DFT (r2SCAN) gives CdAs2 (space group I4122) an average volume per atom of 25 A^3/atom. MEAM (force field) gives V5Pd7 (space group C2/m) an average volume per atom of 14 A^3/atom. DFT-LDA gives ZnPbSe2 (space group P4/mmm, No. 123) an average volume per atom of 23 A^3/atom. DFT (PBEsol) gives Ba3Sr3ZrO8 (space group C2/m, No. 12) an average volume per atom of 19 A^3/atom.